Simulation summary

formula & space group & functional & result \\
\hline
orthorhombic LaMgSi3 & #63 & DFT (r2SCAN) & smallest silicon–silicon separation d_min 2.33 Å; first-neighbor distance r(Mg–Si) 2.67 Å; first-neighbor distance r(La–Si) 3.17 Å \\
triclinic C24H38Cu4I6N4O4 & #2 & r²SCAN+rVV10 & smallest copper–copper separation d_min 2.41 Å; first-neighbor distance r(Cu–I) 2.54 Å \\
monoclinic ReO2F3 & #14 & r²SCAN+rVV10 & first-neighbor distance r(Re–O) 1.67 Å; first-neighbor distance r(Re–F) 1.83 Å \\
orthorhombic SrGeOS & #57 & DFT (r2SCAN) & first-neighbor distance r(Ge–O) 1.91 Å; first-neighbor distance r(Ge–S) 2.37 Å; first-neighbor distance r(Sr–O) 2.61 Å \\
Cs3Re2NCl10 & I4/mmm & r²SCAN+rVV10 & first-neighbor distance r(Re–N) 1.80 Å; first-neighbor distance r(Re–Cl) 2.36 Å; first-neighbor distance r(Cs–Cl) 3.45 Å \\
orthorhombic Ca6PdAg5 & #65 & DFT (r2SCAN) & first-neighbor distance r(Ca–Pd) 3.10 Å; first-neighbor distance r(Ca–Ag) 3.13 Å \\
orthorhombic RbLi2Br2Cl & #63 & r²SCAN+rVV10 & first-neighbor distance r(Li–Cl) 2.37 Å; first-neighbor distance r(Li–Br) 2.43 Å; first-neighbor distance r(Rb–Br) 3.58 Å \\
rhombohedral CaCr3(BO3)4 & #155 & r²SCAN+U & first-neighbor distance r(B–O) 1.36 Å; first-neighbor distance r(Cr–O) 1.90 Å; first-neighbor distance r(Ca–O) 2.39 Å \\
Sc2Se5O13 & P-1 & r²SCAN+rVV10 & first-neighbor distance r(Se–O) 1.66 Å; first-neighbor distance r(Sc–O) 2.05 Å \\
tetragonal FeZn3 & #123 & DFT (r2SCAN) & smallest iron–iron separation d_min 2.62 Å; smallest zinc–zinc separation d_min 2.62 Å \\
Fe3RuIr4 & Pmma & DFT (r2SCAN) & first-neighbor distance r(Fe–Ir) 2.62 Å; first-neighbor distance r(Ru–Ir) 2.65 Å \\
tetragonal Pd12ZnBi3 & #123 & DFT (r2SCAN) & smallest palladium–palladium separation d_min 2.73 Å; first-neighbor distance r(Pd–Zn) 2.73 Å; first-neighbor distance r(Pd–Bi) 2.81 Å \\
orthorhombic La3Ag4Sn2Ge2 & #71 & DFT (r2SCAN) & smallest germanium–germanium separation d_min 2.57 Å; first-neighbor distance r(Ag–Ge) 2.65 Å; first-neighbor distance r(Ag–Sn) 2.86 Å; first-neighbor distance r(La–Ag) 3.26 Å; first-neighbor distance r(La–Ge) 3.30 Å \\
rhombohedral Mg3Ir2In2 & #166 & DFT (r2SCAN) & first-neighbor distance r(Ir–In) 2.67 Å; first-neighbor distance r(Mg–Ir) 2.67 Å; smallest magnesium–magnesium separation d_min 2.91 Å \\
monoclinic Sc4Mg3Co2 & #10 & DFT (r2SCAN) & smallest cobalt–cobalt separation d_min 2.33 Å; first-neighbor distance r(Sc–Co) 2.52 Å; first-neighbor distance r(Mg–Co) 2.97 Å \\
tetragonal SrPtIn5 & #123 & DFT (r2SCAN) & first-neighbor distance r(Pt–In) 2.82 Å; smallest indium–indium separation d_min 3.00 Å; first-neighbor distance r(Sr–In) 3.33 Å \\
cubic BaIr4Bi12 & #204 & r²SCAN+rVV10 & first-neighbor distance r(Ir–Bi) 2.74 Å; first-neighbor distance r(Ba–Bi) 3.66 Å \\
Ti3Fe2Zn3 & P-62m & DFT (r2SCAN) & first-neighbor distance r(Ti–Fe) 2.50 Å; smallest zinc–zinc separation d_min 2.60 Å \\
orthorhombic Sc2NiS & #63 & DFT (r2SCAN) & smallest nickel–nickel separation d_min 2.44 Å; first-neighbor distance r(Sc–S) 2.59 Å \\
monoclinic Ca2In3Si2 & #12 & DFT (r2SCAN) & smallest silicon–silicon separation d_min 2.33 Å; first-neighbor distance r(In–Si) 2.80 Å; first-neighbor distance r(Ca–Si) 3.07 Å \\
monoclinic BaGe3Se4 & #6 & r²SCAN+rVV10 & first-neighbor distance r(Ge–Se) 2.44 Å; first-neighbor distance r(Ba–Se) 3.19 Å \\
monoclinic CsLiCdO2 & #12 & DFT (r2SCAN) & first-neighbor distance r(Li–O) 1.97 Å; first-neighbor distance r(Cd–O) 2.18 Å; first-neighbor distance r(Cs–O) 2.99 Å \\
monoclinic Ac3RuO8 & #12 & DFT (r2SCAN) & first-neighbor distance r(Ru–O) 1.78 Å; first-neighbor distance r(Ac–O) 2.41 Å \\
monoclinic Ta2Ga2Al & #15 & DFT (r2SCAN) & first-neighbor distance r(Ga–Al) 2.51 Å; smallest gallium–gallium separation d_min 2.51 Å; first-neighbor distance r(Ta–Ga) 2.71 Å \\